DFT results

Nb2Mn3Ru in P63/mmc by r²SCAN -> largest spin moment within a sphere 3.00 μB, best other order less best altermagnet -49 meV per magnetic atom
Sc8As3PTe4 in #166 by r²SCAN -> calculated band gap with spin-orbit coupling 0.00 eV
W5RuPt4 in #123 by r²SCAN -> mean Bader charge (W) 0.79 e, mean Bader charge (Ru) -0.59 e, mean Bader charge (Pt) -0.84 e
C9H13NO4 in #4 by r²SCAN+rVV10 -> hole mass (along b) 14 m_e, hole mass (along a) 18 m_e
CsRb2PdCl5 in #127 by r²SCAN+rVV10 -> hole mass (in the ab plane) 6.5 m_e, hole mass (along c) 4.0 m_e
Zr2MnZn3 in #166 by r²SCAN -> field gradient Vzz (Zr) 3.21 ×10²¹ V/m², field gradient's asymmetry (Zr) 0.00, quadrupole coupling size (Zr) 13.7 MHz, highest NQR line (Zr) 4.10 MHz, field gradient Vzz (Mn) 1.76 ×10²¹ V/m², field gradient's asymmetry (Mn) 0.00
La5NiGa2 in #55 by r²SCAN -> magnetic moment 0.0 μB/atom
Rb(H2SO4)(HSO4) in #14 by r²SCAN -> gap slope with pressure 186 meV/GPa, calculated gap slope with log volume -2.92 eV, calculated least direct gap slope with log volume -2.97 eV, hydrostatic bulk modulus 15.7 GPa